Calculated properties

1. Nb4ZnInC2 (P-6m2): r2SCAN avg. Im ε_inter for λ from 800 to 2500 nm 34
2. Pd4Ag3Zn2 (C2/m): r2SCAN avg. Im ε_inter for λ from 800 to 2500 nm 19
3. HfP (R3m): r2SCAN avg. Im ε_inter for λ from 800 to 2500 nm 35
4. Ba2Ir3As4 (Fmmm): r2SCAN avg. Im ε_inter for λ from 800 to 2500 nm 3.7
5. Sr2RhIrZn6 (R-3m): r2SCAN avg. Im ε_inter for λ from 800 to 2500 nm 20
6. YPdSn2 (P4/nmm): r2SCAN avg. Im ε_inter for λ from 800 to 2500 nm 17
7. Ti2Ge (I4/mcm): r2SCAN avg. Im ε_inter for λ from 800 to 2500 nm 30
8. La3Mg4Ga4 (Immm): r2SCAN avg. Im ε_inter for λ from 800 to 2500 nm 28